r²SCAN ΔSCF predicts that a Ga atom (with a share of the trapped electrons; neighbours O at 1.87, 1.92 and 1.93 Å; nearest metal Zn at 2.34 Å; 3.14 Å from the defect) at interstitial H (charge -1; as a hydroxyl; nearest metals In at 2.5 Å, Ga at 2.6 Å, In at 2.8 Å, In at 2.8 Å and Zn at 2.9 Å) in InGaZnO4 in a low-density amorphous state at 5.53 g/cm³ (remark: not checked against measurements; a learned potential made the glass; it may ionize in a larger cell; metals trap two of the electrons, and in HSE06 such forms are almost never as stable as charge +1; without the cell's charged background, about 0.2 eV higher per unit of positive charge) has a core-electron binding energy shift ΔCEBE of Ga 2p from the Ga mean in the defect-free film of -0.74 eV.